First-principles data

Q: What does TASK give for interstitial C near the SiO$_{2}$ interfaces with the +c and −c polar faces of 4H-SiC (interface model 3) (d = 1.9 Å into 4H-SiC, interface 1, 4H-SiC (0001) (Si face)/SiO$_{2}$, q = +2: bonded to 1 C + 2 Si, q = -2: bonded to 4 Si) (remark: one site in one model; its depth differs with its charge; the same calculation in HSE06 missed its lab check)?
A: The ε(+2/+1) − E$_{VBM}$, 4H-SiC is 0.45 eV.